DFT results

crystal, symmetry, case, theory, remark, ²⁷Al principal hyperfine constant A_ii (smallest in magnitude) [MHz], intermediate-magnitude principal component of A(²⁷Al) [MHz], largest-magnitude principal value of the ²⁷Al hyperfine tensor [MHz]
wurtzite AlN, P63mc, "Ge on Al's site next to interstitial N, charge -1, spin 1/2, about Cs symmetry, nucleus: Al with 4 N at 1.87 to 1.89 Å, 4.94 Å from the atom with the most spin, mean of 2 alike", hybrid DFT (HSE06), this charge is never the stable one; the isotropic part lacks core polarization, 14.2, 14.3, 16.6
α-Al2O3, R-3c, "C on Al's site next to Ge on Al's site, charge -1, spin 1/2, about C3 symmetry, nucleus: Al with 6 O at 1.84 to 1.98 Å, 3.1 Å from the atom with the most spin, mean of 3 alike", hybrid DFT (HSE06), this charge is never the stable one; the isotropic part lacks core polarization, 3.55, 3.86, 5.70